{"compound": "NbVRu₂Sb₂", "space_group": "Pm", "system": "99Ru Mössbauer resonance", "method": "DFT (r2SCAN)", "mean isomer shift δ with respect to metallic ruthenium [mm/s]": -0.19}
{"compound": "TaRu3Si2", "space_group": "P4/mmm", "system": "99Ru Mössbauer spectrum", "method": "DFT (r2SCAN)", "mean isomer shift δ with respect to metallic ruthenium [mm/s]": -0.30}
{"compound": "TaVRu2Sb2", "space_group": "Pm", "system": "99Ru Mössbauer spectrum", "method": "DFT (r2SCAN)", "mean isomer shift δ with respect to metallic ruthenium [mm/s]": -0.17}
{"compound": "Hf₂Ru₃Ir₃", "space_group": "Pmmm", "system": "99Ru Mössbauer resonance", "method": "DFT (r2SCAN)", "mean isomer shift δ with respect to metallic ruthenium [mm/s]": -0.10}
{"compound": "Sc2Ru5B4", "space_group": "Pbam", "system": "99Ru Mössbauer spectrum", "method": "DFT (r2SCAN)", "mean isomer shift δ with respect to metallic ruthenium [mm/s]": -0.26}
{"compound": "CoRu₃", "space_group": "Pmmn", "system": "99Ru Mössbauer resonance", "method": "DFT (r2SCAN)", "mean isomer shift δ with respect to metallic ruthenium [mm/s]": 0.05}
{"compound": "TaNb₂Ru₅", "space_group": "Pbam", "system": "99Ru Mössbauer resonance", "method": "DFT (r2SCAN)", "mean isomer shift δ with respect to metallic ruthenium [mm/s]": -0.06}
{"compound": "K₄MnRu₄(CO₃)₈·8H₂O", "space_group": "P1̄", "system": "99Ru Mössbauer resonance", "method": "r²SCAN+rVV10", "mean isomer shift δ with respect to metallic ruthenium [mm/s]": -0.41}
{"compound": "CoRu₇", "space_group": "P6̄m2", "system": "99Ru Mössbauer resonance", "method": "DFT (r2SCAN)", "mean isomer shift δ with respect to metallic ruthenium [mm/s]": 0.04}
{"compound": "TaRu₃", "space_group": "R3̄m", "system": "99Ru Mössbauer resonance", "method": "DFT (r2SCAN)", "mean isomer shift δ with respect to metallic ruthenium [mm/s]": 0.02}
{"compound": "Ru₃AlGe₂", "space_group": "Cmmm", "system": "99Ru Mössbauer resonance", "method": "DFT (r2SCAN)", "mean isomer shift δ with respect to metallic ruthenium [mm/s]": -0.57}
{"compound": "Y₅ZrRu₆", "space_group": "Immm", "system": "99Ru Mössbauer resonance", "method": "DFT (r2SCAN)", "mean isomer shift δ with respect to metallic ruthenium [mm/s]": -0.17}
{"compound": "Y₂Ru₅GeSi₂", "space_group": "P4/mbm", "system": "99Ru Mössbauer resonance", "method": "DFT (r2SCAN)", "mean isomer shift δ with respect to metallic ruthenium [mm/s]": -0.44}
{"compound": "V2Ru3Ir", "space_group": "P2/m", "system": "99Ru Mössbauer spectrum", "method": "DFT (r2SCAN)", "mean isomer shift δ with respect to metallic ruthenium [mm/s]": 0.01}
{"compound": "Ti₅NbRu₆", "space_group": "Immm", "system": "99Ru Mössbauer resonance", "method": "DFT (r2SCAN)", "mean isomer shift δ with respect to metallic ruthenium [mm/s]": 0.03}
{"compound": "Sc₂HfRu₃Ge₃", "space_group": "Amm2", "system": "99Ru Mössbauer resonance", "method": "DFT (r2SCAN)", "mean isomer shift δ with respect to metallic ruthenium [mm/s]": -0.38}